First-principles data

| Crystal | Space group | Case | Method | Remark | Quadrupole coupling eQVzz/h of ¹⁰¹Ru [MHz] |
|---|---|---|---|---|---|
| monoclinic ZrO<sub>2</sub> | - | point defect Ru<sub>Zr</sub>, charge -1, spin 1/2, about C1 symmetry, nucleus: Ru with 6 O at 1.99 to 2.23 Å, part of the defect and with the most spin | DD-PBE0 on HSE06 geometries | not checked against measurements; the sign means little, as η is near 1 | 138 |
| alpha-Al<sub>2</sub>O<sub>3</sub> | R-3c, No. 167 | point defect Ru<sub>Al</sub>, charge -2, spin 1/2, about C1 symmetry, nucleus: Ru with 6 O at 2.10 to 2.30 Å, part of the defect and with the most spin | DD-PBE0 on HSE06 geometries | not checked against measurements; this charge is never the stable one | -153 |
| rutile GeO<sub>2</sub> | P4<sub>2</sub>/mnm, No. 136 | point defect Ru<sub>Ge</sub>, charge 0, spin 1, about D2h symmetry, nucleus: Ru with 6 O at 1.95 Å, part of the defect and with the most spin | PBEsol on HSE06 geometries | not checked against measurements | 192 |